- paraelectric LiNbO3 [R-3c], under uniaxial strain of +2% in the [1-100] direction: PET-MAD-S 1.6 (machine-learned potential) energy relative to the unstrained structure 2.795 meV atom⁻¹, stress along the uniaxial loading direction (positive for tension) 4.235 GPa